{"formula": "a-InGaO (In:Ga = 1:5)", "case": "Ga atom (neighbours O at 1.80, 1.84, 1.90 and 2.11 Å; nearest metal Ga at 2.96 Å; 1.79 Å from the defect) at an O vacancy (charge +2; the missing O was bonded to 3 Ga; nearest metals Ga at 1.8 Å, Ga at 1.9 Å, Ga at 3.3 Å, Ga at 3.5 Å and Ga at 3.6 Å)", "xc": "HSE06 ΔSCF on r²SCAN geometries", "remark": "not checked against measurements; a learned potential made the glass; includes a lasting rearrangement of the glass; without the cell's charged background, about 0.2 eV higher per unit of positive charge", "core-level Ga 2p binding-energy shift (relative to its element's mean in the defect-free film) [eV]": 0.90}
{"formula": "LaF3(0001)", "case": "ligand transfer F* + MoO2Cl2 → Cl* + MoO2FCl, which hands Cl to a top La atom (originally bonded to 9 F), 1.33 nm² cell", "xc": "r²SCAN+rVV10", "zero-point correction to the activation barrier (from the adsorbed state) [eV]": 0.00, "zero-point correction to the transition-state energy (relative to the separated reactants) [eV]": 0.03, "zero-point correction to the adsorption energy before reaction [eV]": 0.03}
{"formula": "single interstitial Ge atom in a-MoN", "case": "atom relaxed after insertion at the largest voids, unweighted mean over sites", "xc": "DFT-r2SCAN", "remark": "a learned potential made the glass", "Bader charge of Ge (at rest) [e]": 0.36, "Bader volume of Ge (at rest) [Å³]": 15.1, "magnetic moment of Ge (at rest) [μB]": 0, "distance from Ge to its nearest atom (at rest) [Å]": 2.05}
{"formula": "the transition state of the gas-phase oxygen transfer TaHCp2 + N2O → TaH(O)Cp2 + N2", "case": "singlet path", "xc": "ωB97X-D3(BJ)", "magnitude of the imaginary frequency [cm-1]": 221, "total Hirshfeld charge on the first reactant's atoms [e]": -0.07}
{"formula": "monoclinic HfO2", "sg": "P21/c", "case": "N on O's site next to N on O's site, in its lowest form at each charge", "xc": "DFT-HSE06", "remark": "not checked against measurements", "lowest principal value of the elastic dipole (positive if it expands the crystal) (charge +4, Fermi level at the valence band top) [eV]": 4.6, "middle principal value of the elastic dipole (positive if it expands the crystal) (charge +4, Fermi level at the valence band top) [eV]": 16.1, "highest principal value of the elastic dipole (positive if it expands the crystal) (charge +4, Fermi level at the valence band top) [eV]": 20.2}
{"formula": "Si0.5Ge0.5(100)-(2×1), with one H on each dimer atom", "case": "etch step (*GeH)(*Si)2Si(OH) + H2O(g) + H2O(g) → (*GeH)(*Si)Si(OH)2 + *SiH + H2O(g) (H2O breaking the Si-Si back bond, with a second H2O as the proton's relay), at the Si that starts bonded to O at 1.66, Si at 2.35, Si at 2.36 and Ge at 2.47 Å, whose 2.36 Å bond breaks, 1.22 nm² cell", "xc": "HSE06-D3(BJ)//r²SCAN+rVV10 with a ωB97M-V cluster correction", "remark": "r2SCAN+rVV10 missed its lab check on barriers; one random arrangement of the alloy", "activation barrier (from the adsorbed state) [eV]": 1.70, "transition-state energy (relative to the separated reactants) [eV]": 0.82, "reverse barrier (from the adsorbed products) [eV]": 1.72}
{"formula": "OH-covered a-SiO2 with 4.1 OH nm⁻²", "case": "reaction O-H* + O-Ni(C5H5)* → (O)2Ni* + CpH (later ligand exchange; following O-H* + NiCp2 → O-Ni(C5H5)* + CpH; the grafted Ni is bonded to one O and one OH of the surface), 1.45 nm² slab cell", "xc": "HSE06-D3(BJ)//r²SCAN+rVV10", "remark": "r2SCAN+rVV10 missed its lab check on barriers; a higher saddle may lie on the way; a lower path may exist; one patch of a glass that a learned potential made", "activation barrier [eV]": 1.24, "reverse barrier (from the adsorbed products) [eV]": 0.54, "overall barrier (largest rise from any state to a later one, desorption included) [eV]": 1.93}
{"formula": "gaseous Mg(NH2)(NEt2)", "case": "name: amido(diethylamido)magnesium", "xc": "G0W0@ωB97X-D3(BJ)//ωB97X-D3(BJ)", "remark": "not checked against measurements", "binding energy of occupied level 20 (counted from the highest, with levels of like energy grouped) [eV]": 26.8}